DFT results

Ga1 Mo6 Sb1 (Pm-3), neutral antisite Mo on the Ga sublattice, supercell size: 32 atoms by PW91 → density of states within about 0.4 eV of the Fermi level 0.650 states/eV per atom
C4 Si2 Ta1 Ti1 (P3m1), Al-for-Si substitution (site 1 of 2), 12.5% Al doping by DFT (PBE) (remark: doubtful) → density of states within about 0.4 eV of the Fermi level 0.221 states/eV per atom
PdSe (P63/mmc), (11-20) surface, 3.8 Å film by BLYP → density of states within about 0.4 eV of the Fermi level 0.970 states/eV per atom
Bi2 Fe1 O6 Ru1 (R3) by DFT (PBE) (remark: not the ground state) → density of states within about 0.4 eV of the Fermi level 0.700 states/eV per atom, spin polarisation near the Fermi level 1.01 %, largest spin moment on one atom 3.453 μB
C1 Si3 (R-3m), B-for-C substitution, 1 in every 8 substituted by DFT (r2SCAN) → density of states within about 0.4 eV of the Fermi level 0.099 states/eV per atom
LiHg3 (P63/mmc), neutral Li vacancy, 24-atom cell by DFT (PBEsol) (remark: doubtful) → density of states within about 0.4 eV of the Fermi level 0.287 states/eV per atom
F1 Ta2 (Fmmm), neutral missing Ta atom, supercell size: 36 atoms by DFT (PBEsol) → density of states within about 0.4 eV of the Fermi level 0.631 states/eV per atom
As2 In4 N1 P1 (P1), Ge-for-N substitution, 1 in every 4 substituted by DFT (PBE) (remark: doubtful: the average over energy may be far from the value at the Fermi level itself, and can even change the other way) → density of states within about 0.4 eV of the Fermi level 0.162 states/eV per atom
Pb1 S2 Ta1 (P6₃/mmc), neutral missing Pb atom, supercell size: 32 atoms by DFT (PBEsol) (remark: doubtful) → density of states within about 0.4 eV of the Fermi level 0.375 states/eV per atom
ordered WGe₀.₇₅Si₁.₂₅ (Amm2), Al-for-Ge substitution (site 2 of 3), 1 in every 6 substituted by DFT (r2SCAN) → density of states within about 0.4 eV of the Fermi level 0.191 states/eV per atom
Mn5Si3-type pentaniobium trisilicide, neutral H interstitial, supercell size: 32 atoms by vdW-DF2 → density of states within about 0.4 eV of the Fermi level 0.668 states/eV per atom
C1 Sn7 (P-43m) by r2SCAN+rVV10 → density of states within about 0.4 eV of the Fermi level 0.288 states/eV per atom
ordered TiTe₀.₂₅S₀.₇₅ (P-6m2) by SCAN → density of states within about 0.4 eV of the Fermi level 0.665 states/eV per atom
Ag2 Ca1 Hf1 Sn4 (P4/mmm), neutral antisite Ca on the Sn sublattice, supercell size: 32 atoms by DFT (PBEsol) → density of states within about 0.4 eV of the Fermi level 0.430 states/eV per atom
N6 Sc5 Y1 (P-3m1), neutral missing Sc atom (site 2 of 3), supercell size: 36 atoms by DFT (PBEsol) (remark: doubtful) → density of states within about 0.4 eV of the Fermi level 0.285 states/eV per atom
ordered HfSe₁.₂Te₀.₈ (P3m1), In-for-Hf substitution (site 5 of 5), 20% In doping by DFT (LDA) → density of states within about 0.4 eV of the Fermi level 0.253 states/eV per atom
CaF2-type cobalt disilicide, Pt-for-Co substitution, 1 in every 8 substituted by DFT (PBEsol) → density of states within about 0.4 eV of the Fermi level 0.305 states/eV per atom
Ge1 Si3 Ti1 V1 (C222) by DFT (PBEsol) → density of states within about 0.4 eV of the Fermi level 0.368 states/eV per atom
YZrCo6B4 (P6/mmm) by LAK → density of states within about 0.4 eV of the Fermi level 0.442 states/eV per atom
filled skutterudite LaOs₄P₁₂ by DFT (PBE) (remark: doubtful) → density of states within about 0.4 eV of the Fermi level 0.238 states/eV per atom
In8 La3 Pb1 (Pmmm), Cd-for-In substitution (site 3 of 5), 6.25% Cd doping by PBE+D3 (remark: doubtful) → density of states within about 0.4 eV of the Fermi level 0.466 states/eV per atom
Nb1 S4 W1 (P-6m2), neutral antisite Nb on the W sublattice, supercell size: 24 atoms by DFT (r2SCAN) (remark: doubtful) → density of states within about 0.4 eV of the Fermi level 0.459 states/eV per atom
ZrMoS4 (P-6m2) by r2SCAN+rVV10 → density of states within about 0.4 eV of the Fermi level 0.154 states/eV per atom
Cd1 Li2 Pb1 (Fm-3m), Mg-for-Cd substitution, 1 in every 8 substituted by DFT (PBEsol) (remark: doubtful) → density of states within about 0.4 eV of the Fermi level 0.275 states/eV per atom